{"formula": "Cd3Hg3S2Se4", "sg": "P3m1", "xc": "Stillinger-Weber (force field)", "V/N [Å^3/atom]": 27}
{"formula": "Sn2N2BrI", "sg": "Pmm2", "xc": "r²SCAN+D3(BJ)", "directionally averaged hole effective mass (harmonic mean) [m₀]": 0.480, "Voigt–Reuss–Hill shear modulus [GPa]": 27.11, "aggregate Young's modulus Y (VRH) [GPa]": 66.66, "Voigt-Reuss-Hill Poisson ratio ν_VRH": 0.230}
{"formula": "NbWB2", "sg": "P1", "case": "P1-ordered, unlike-pair fraction 60%", "xc": "PET-OMAD-S (machine-learned potential)", "V/N [Å^3/atom]": 11}
{"formula": "Pd3Fe7", "sg": "C2/m", "xc": "DFT-PBEsol", "density ρ [g/cm³]": 9.415, "mean NN distance [angstrom]": 2.563, "cell length a [angstrom]": 13.44, "cell length b [angstrom]": 3.641, "lattice constant c [angstrom]": 5.229, "lattice angle β of the conventional cell [degrees]": 101.7}
{"formula": "Ti3NbFe", "sg": "C2/m", "xc": "MACE-MPA-0 (machine-learned potential)", "V/N [Å^3/atom]": 16}
{"formula": "Ti3Mo", "sg": "Immm", "xc": "LAK", "density of states N(E) averaged over approximately E_F ± 0.2 eV [states/eV per atom]": 1.124, "mean Fermi speed [10⁵ m/s]": 2.854}
{"formula": "InHfTi2N4", "sg": "P2/m", "xc": "PET-OMat-S (machine-learned potential)", "E_f [eV per atom]": -1.1}
{"formula": "Ta4SiC2P", "sg": "P-6m2", "xc": "PET-OMat-S (machine-learned potential)", "bulk modulus B_0 [GPa]": 217}
{"formula": "Ga2BPAs2", "sg": "Imm2", "case": "+2% biaxial strain parallel to (001)", "xc": "DFT-HSE06", "largest B–ligand distance in the first coordination shell [angstrom]": 2.157, "strain perpendicular to the (001) plane [%]": -1.380}
{"formula": "Ni4Pt4Cu", "sg": "I4/mmm", "case": "-1.5% biaxial strain parallel to (110)", "xc": "DFT-PBEsol", "theoretical band gap [eV]": 0.0}
{"formula": "CdCr2VO6", "sg": "R3", "case": "+3% [11-20] uniaxial strain", "xc": "MACE-MPA-0 (machine-learned potential)", "strain energy per atom [meV/atom]": 5.740, "σ (uniaxial, tension positive) [GPa]": 5.617}
{"formula": "TaSbRh6", "sg": "P4/mmm", "xc": "BLYP", "density of states N(E) averaged over approximately E_F ± 0.2 eV [states/eV per atom]": 0.620}